Q: What does r2SCAN+SOC give for a neutral vacancy on the I sublattice (V<sub>I</sub>) in monoclinic ordered Ba<sub>2</sub>SeI<sub>0.5</sub>Br<sub>0.5</sub> (P2/m) (32-atom cell, from the pure elements) (remark: doubtful: it includes the strain energy of another functional's geometry)?
A: The E<sub>f</sub> is 3.59 eV.

Task: estimate the BEEF-vdW result for a neutral Ga antisite on the Ge site (Ga<sub>Ge</sub>) in orthorhombic La<sub>3</sub>Ga<sub>3</sub>Ge (Imm2) (35-atom cell, from the pure elements) (remark: doubtful: it includes the strain energy of another functional's geometry).
Answer: E<sub>f</sub> 0.33 eV